Simulation summary

According to r2SCAN, CaNiIr2Ga4 [R-3m] has an absorption of a small sphere in water (400 to 700 nm) of 20 μm²/μm³ and an absorption of a small sphere in water (700 to 1350 nm) of 5.5 μm²/μm³.
According to r2SCAN, AuAg<sub>2</sub>La<sub>8</sub> [#12] has an absorption of a small sphere in water (400 to 700 nm) of 20 μm²/μm³ and an absorption of a small sphere in water (700 to 1350 nm) of 3.9 μm²/μm³.
At the r2SCAN level, La4Mg5Ge6 [Cmc21] shows an absorption of a small sphere in water (400 to 700 nm) of 11 μm²/μm³ and an absorption of a small sphere in water (700 to 1350 nm) of 2.6 μm²/μm³.
According to r2SCAN+rVV10, Ga<sub>2</sub>CoSe<sub>4</sub> [#164] has an absorption of a small sphere in water (400 to 700 nm) of 7.2 μm²/μm³ and an absorption of a small sphere in water (700 to 1350 nm) of 2.8 μm²/μm³.
At the r2SCAN level, Cr4RuPd [F-43m] shows an absorption of a small sphere in water (400 to 700 nm) of 6.9 μm²/μm³ and an absorption of a small sphere in water (700 to 1350 nm) of 3.0 μm²/μm³.
At the r2SCAN level, Cu<sub>4</sub>PdMg [#216] shows an absorption of a small sphere in water (400 to 700 nm) of 18 μm²/μm³ and an absorption of a small sphere in water (700 to 1350 nm) of 4.4 μm²/μm³.
According to r2SCAN, Al<sub>9</sub>Ir<sub>2</sub>Sr [#191] has an absorption of a small sphere in water (400 to 700 nm) of 8.6 μm²/μm³ and an absorption of a small sphere in water (700 to 1350 nm) of 3.5 μm²/μm³.
According to r2SCAN, Ni2AuSn [Pmmn] has an absorption of a small sphere in water (400 to 700 nm) of 18 μm²/μm³ and an absorption of a small sphere in water (700 to 1350 nm) of 8.5 μm²/μm³.
At the r2SCAN level, AgMg<sub>4</sub>Ba [#51] shows an absorption of a small sphere in water (400 to 700 nm) of 20 μm²/μm³ and an absorption of a small sphere in water (700 to 1350 nm) of 5.0 μm²/μm³.
At the r2SCAN level, HfRu<sub>2</sub>Sb [#123] shows an absorption of a small sphere in water (400 to 700 nm) of 7.6 μm²/μm³ and an absorption of a small sphere in water (700 to 1350 nm) of 5.1 μm²/μm³.
At the r2SCAN level, SnCo<sub>2</sub>YC [#63] shows an absorption of a small sphere in water (400 to 700 nm) of 15 μm²/μm³ and an absorption of a small sphere in water (700 to 1350 nm) of 4.9 μm²/μm³.
According to r2SCAN, Mn<sub>3</sub>Ta<sub>2</sub>Ti<sub>3</sub> [#71] has an absorption of a small sphere in water (400 to 700 nm) of 13 μm²/μm³ and an absorption of a small sphere in water (700 to 1350 nm) of 5.6 μm²/μm³.
According to r2SCAN, CuNi<sub>2</sub> [#164] has an absorption of a small sphere in water (400 to 700 nm) of 17 μm²/μm³ and an absorption of a small sphere in water (700 to 1350 nm) of 3.8 μm²/μm³.
At the r2SCAN+rVV10 level, SnHg<sub>2</sub>S [#11] shows an absorption of a small sphere in water (400 to 700 nm) of 12 μm²/μm³ and an absorption of a small sphere in water (700 to 1350 nm) of 3.9 μm²/μm³.
At the r2SCAN level, Sn<sub>7</sub>Y<sub>2</sub>La [#65] shows an absorption of a small sphere in water (400 to 700 nm) of 14 μm²/μm³ and an absorption of a small sphere in water (700 to 1350 nm) of 3.4 μm²/μm³.
At the r2SCAN level, Ga<sub>7</sub>Sr<sub>2</sub>Ge [#115] shows an absorption of a small sphere in water (400 to 700 nm) of 11 μm²/μm³ and an absorption of a small sphere in water (700 to 1350 nm) of 3.8 μm²/μm³.
According to r2SCAN+rVV10, BiGeTe<sub>3</sub> [#12] has an absorption of a small sphere in water (400 to 700 nm) of 8.6 μm²/μm³ and an absorption of a small sphere in water (700 to 1350 nm) of 1.6 μm²/μm³.
According to r2SCAN, InPd<sub>6</sub>Mg<sub>5</sub> [#71] has an absorption of a small sphere in water (400 to 700 nm) of 36 μm²/μm³ and an absorption of a small sphere in water (700 to 1350 nm) of 2.5 μm²/μm³.
At the r2SCAN level, Au<sub>6</sub>Ag<sub>2</sub>Ge [#65] shows an absorption of a small sphere in water (400 to 700 nm) of 24 μm²/μm³ and an absorption of a small sphere in water (700 to 1350 nm) of 2.0 μm²/μm³.
According to r2SCAN, TiIrIn [C2/m] has an absorption of a small sphere in water (400 to 700 nm) of 13 μm²/μm³ and an absorption of a small sphere in water (700 to 1350 nm) of 6.1 μm²/μm³.
According to r2SCAN, Ga<sub>3</sub>La [#12] has an absorption of a small sphere in water (400 to 700 nm) of 11 μm²/μm³ and an absorption of a small sphere in water (700 to 1350 nm) of 4.1 μm²/μm³.
At the r2SCAN level, Zn<sub>2</sub>Ir<sub>3</sub>Hf [#65] shows an absorption of a small sphere in water (400 to 700 nm) of 12 μm²/μm³ and an absorption of a small sphere in water (700 to 1350 nm) of 5.8 μm²/μm³.
At the r2SCAN level, Au<sub>3</sub>PtPd<sub>4</sub> [#139] shows an absorption of a small sphere in water (400 to 700 nm) of 18 μm²/μm³ and an absorption of a small sphere in water (700 to 1350 nm) of 3.9 μm²/μm³.
According to r2SCAN, ZnRhTi<sub>2</sub> [#123] has an absorption of a small sphere in water (400 to 700 nm) of 16 μm²/μm³ and an absorption of a small sphere in water (700 to 1350 nm) of 5.3 μm²/μm³.
At the r2SCAN level, Ti<sub>5</sub>Sb<sub>3</sub>S [#193] shows an absorption of a small sphere in water (400 to 700 nm) of 16 μm²/μm³ and an absorption of a small sphere in water (700 to 1350 nm) of 5.6 μm²/μm³.
At the r2SCAN level, Zn<sub>4</sub>AuCu<sub>4</sub> [#139] shows an absorption of a small sphere in water (400 to 700 nm) of 21 μm²/μm³ and an absorption of a small sphere in water (700 to 1350 nm) of 0.88 μm²/μm³.
At the r2SCAN level, Ga<sub>2</sub>CuPdLa [#119] shows an absorption of a small sphere in water (400 to 700 nm) of 28 μm²/μm³ and an absorption of a small sphere in water (700 to 1350 nm) of 5.5 μm²/μm³.
At the r2SCAN level, Zn<sub>2</sub>Au<sub>7</sub>Ag [#139] shows an absorption of a small sphere in water (400 to 700 nm) of 27 μm²/μm³ and an absorption of a small sphere in water (700 to 1350 nm) of 1.8 μm²/μm³.
At the r2SCAN level, IrRuMg<sub>4</sub>Ge<sub>2</sub> [#187] shows an absorption of a small sphere in water (400 to 700 nm) of 20 μm²/μm³ and an absorption of a small sphere in water (700 to 1350 nm) of 5.3 μm²/μm³.
According to r2SCAN, GaRuCoGe [#216] has an absorption of a small sphere in water (400 to 700 nm) of 16 μm²/μm³ and an absorption of a small sphere in water (700 to 1350 nm) of 5.2 μm²/μm³.
According to r2SCAN, Ca5Au4Bi [P4/mmm] has an absorption of a small sphere in water (400 to 700 nm) of 40 μm²/μm³ and an absorption of a small sphere in water (700 to 1350 nm) of 4.7 μm²/μm³.
At the r2SCAN level, AlAg<sub>2</sub>Sc [#194] shows an absorption of a small sphere in water (400 to 700 nm) of 18 μm²/μm³ and an absorption of a small sphere in water (700 to 1350 nm) of 8.1 μm²/μm³.